Computed values

According to r2SCAN, Sc₆Al₂O in No. 225 has a mean linear thermal expansion (100 K) of 5.9 ppm/K, a mean linear thermal expansion (200 K) of 9.8 ppm/K, a mean linear thermal expansion (300 K) of 11.0 ppm/K, a mean linear thermal expansion (400 K) of 11.6 ppm/K, a mean linear thermal expansion (500 K) of 11.9 ppm/K and a mean linear thermal expansion (700 K) of 12.1 ppm/K.
According to r2SCAN, ordered Sn₀.₇₅Ge₀.₂₅ in No. 115 has a mean linear thermal expansion (100 K) of 3.9 ppm/K, a mean linear thermal expansion (200 K) of 6.1 ppm/K, a mean linear thermal expansion (300 K) of 6.7 ppm/K, a mean linear thermal expansion (400 K) of 6.9 ppm/K, a mean linear thermal expansion (500 K) of 7.1 ppm/K and a mean linear thermal expansion (700 K) of 7.2 ppm/K.
At the r2SCAN level, famatinite-type Cu₃AsSe₄ shows a mean linear thermal expansion (100 K) of 6.7 ppm/K, a mean linear thermal expansion (200 K) of 10.5 ppm/K, a mean linear thermal expansion (300 K) of 11.5 ppm/K, a mean linear thermal expansion (400 K) of 11.9 ppm/K, a mean linear thermal expansion (500 K) of 12.2 ppm/K and a mean linear thermal expansion (700 K) of 12.6 ppm/K.
According to r2SCAN, La₂Zn₆Ge₃ in No. 189 has a mean linear thermal expansion (100 K) of 12.9 ppm/K, a mean linear thermal expansion (200 K) of 15.9 ppm/K, a mean linear thermal expansion (300 K) of 16.6 ppm/K, a mean linear thermal expansion (400 K) of 16.9 ppm/K, a mean linear thermal expansion (500 K) of 17.0 ppm/K and a mean linear thermal expansion (700 K) of 17.1 ppm/K.
According to r²SCAN+rVV10, ordered MoSe₀.₅S₁.₅ in No. 156 has a mean linear thermal expansion (100 K) of 4.4 ppm/K, a mean linear thermal expansion (200 K) of 6.7 ppm/K, a mean linear thermal expansion (300 K) of 7.5 ppm/K, a mean linear thermal expansion (400 K) of 7.9 ppm/K, a mean linear thermal expansion (500 K) of 8.0 ppm/K and a mean linear thermal expansion (700 K) of 8.2 ppm/K.
At the r²SCAN+rVV10 level, ordered Mg₀.₁₂₅Cd₀.₈₇₅Te in No. 216 shows a mean linear thermal expansion (1000 K) of 5.1 ppm/K and a mean linear thermal expansion (1300 K) of 5.1 ppm/K.
According to r2SCAN, perovskite GdGaO₃ has a mean linear thermal expansion (1000 K) of 10.0 ppm/K and a mean linear thermal expansion (1300 K) of 10.1 ppm/K.
According to r2SCAN, ZrSi₂ in No. 63 has a mean linear thermal expansion (1000 K) of 9.8 ppm/K and a mean linear thermal expansion (1300 K) of 9.9 ppm/K.
At the r2SCAN level, L12 NbRu₃ shows a mean linear thermal expansion (100 K) of 5.7 ppm/K, a mean linear thermal expansion (200 K) of 7.8 ppm/K, a mean linear thermal expansion (300 K) of 8.3 ppm/K, a mean linear thermal expansion (400 K) of 8.5 ppm/K, a mean linear thermal expansion (500 K) of 8.7 ppm/K and a mean linear thermal expansion (700 K) of 8.9 ppm/K.
According to r2SCAN, tau-boride Co₂₀Al₃B₆ has a mean linear thermal expansion (1000 K) of 14.9 ppm/K and a mean linear thermal expansion (1300 K) of 15.3 ppm/K.
At the r²SCAN+rVV10 level, 3R-MoS₂ in No. 160 shows a mean linear thermal expansion (100 K) of 4.2 ppm/K, a mean linear thermal expansion (200 K) of 6.5 ppm/K, a mean linear thermal expansion (300 K) of 7.5 ppm/K, a mean linear thermal expansion (400 K) of 7.9 ppm/K, a mean linear thermal expansion (500 K) of 8.1 ppm/K and a mean linear thermal expansion (700 K) of 8.3 ppm/K. Experimentally, MoS2 (hexagonal, P63/mmc) has a linear thermal expansion coefficient of 5.84 10⁻⁶/K (polycrystal, 300 to 810 K, pellet, 95% dense).
According to r2SCAN, Mg₃Ti₂Al₁₈ in No. 227 has a mean linear thermal expansion (100 K) of 7.8 ppm/K, a mean linear thermal expansion (200 K) of 13.1 ppm/K, a mean linear thermal expansion (300 K) of 14.8 ppm/K, a mean linear thermal expansion (400 K) of 15.5 ppm/K, a mean linear thermal expansion (500 K) of 15.8 ppm/K and a mean linear thermal expansion (700 K) of 16.2 ppm/K.
According to r2SCAN, zinc-blende Ge₀.₅Si₀.₅ has a mean linear thermal expansion (100 K) of 1.0 ppm/K, a mean linear thermal expansion (200 K) of 3.4 ppm/K, a mean linear thermal expansion (300 K) of 4.5 ppm/K, a mean linear thermal expansion (400 K) of 5.0 ppm/K, a mean linear thermal expansion (500 K) of 5.3 ppm/K and a mean linear thermal expansion (700 K) of 5.5 ppm/K.
According to r2SCAN, Mo₃B₂ in No. 127 has a mean linear thermal expansion (100 K) of 2.6 ppm/K, a mean linear thermal expansion (200 K) of 4.9 ppm/K, a mean linear thermal expansion (300 K) of 6.0 ppm/K, a mean linear thermal expansion (400 K) of 6.6 ppm/K, a mean linear thermal expansion (500 K) of 6.9 ppm/K and a mean linear thermal expansion (700 K) of 7.3 ppm/K.
According to r2SCAN, Fe₂Al₃Si in No. 227 has a mean linear thermal expansion (100 K) of 4.7 ppm/K, a mean linear thermal expansion (200 K) of 9.5 ppm/K, a mean linear thermal expansion (300 K) of 11.1 ppm/K, a mean linear thermal expansion (400 K) of 11.7 ppm/K, a mean linear thermal expansion (500 K) of 12.0 ppm/K and a mean linear thermal expansion (700 K) of 12.2 ppm/K.
According to r2SCAN, SrPd₂Si₂ in No. 139 has a mean linear thermal expansion (100 K) of 9.0 ppm/K, a mean linear thermal expansion (200 K) of 12.6 ppm/K, a mean linear thermal expansion (300 K) of 13.6 ppm/K, a mean linear thermal expansion (400 K) of 14.0 ppm/K, a mean linear thermal expansion (500 K) of 14.2 ppm/K and a mean linear thermal expansion (700 K) of 14.3 ppm/K.